{"compound": "Sn3Se5S", "system": "sheet", "method": "MACE-MPA-0 (machine-learned potential)", "remark": "doubtful: the cell and its end members may not have kept one structure", "E_mix (reference: SnSe2 and SnS2 sheets of the same type) [meV atom⁻¹]": 1.170}